{"compound": "KFeS2", "space_group": "C2/c", "system": "transition: Néel", "method": "r²SCAN linear response, mean field", "mean-field T_N from linear-response exchange constants [K]": 2049}
{"compound": "TlFeSe2", "space_group": "C2/m", "system": "transition: Néel", "method": "r²SCAN linear response, mean field", "mean-field T_N from linear-response exchange constants [K]": 1921}
{"compound": "monoclinic CsRbFe2Te4 (cesium rubidium iron telluride)", "space_group": "P2/c", "method": "r²SCAN linear response, mean field", "mean-field T_N from linear-response exchange constants [K]": 1464}
{"compound": "rhombohedral Na2MnIrO6 (sodium manganese iridium oxide)", "space_group": "R3", "system": "transition: Néel", "method": "r²SCAN linear response, mean field", "mean-field T_N from linear-response exchange constants [K]": 529}
{"compound": "rhombohedral CaOs2O6 (calcium osmium oxide)", "space_group": "R32", "method": "r²SCAN linear response, mean field", "mean-field T_N from linear-response exchange constants [K]": 992}
{"compound": "tetragonal Ca3Fe2O5Br2", "space_group": "I4mm", "method": "r²SCAN linear response, mean field", "mean-field T_N from linear-response exchange constants [K]": 1054}
{"compound": "tetragonal ordered FeSe0.5S0.5", "space_group": "P4mm", "system": "transition: Néel", "method": "r²SCAN linear response, mean field", "mean-field T_N from linear-response exchange constants [K]": 588}
{"compound": "tetragonal KYCo2O5 (potassium yttrium cobalt oxide)", "space_group": "P4/mmm", "method": "r²SCAN linear response, mean field", "mean-field T_N from linear-response exchange constants [K]": 1544}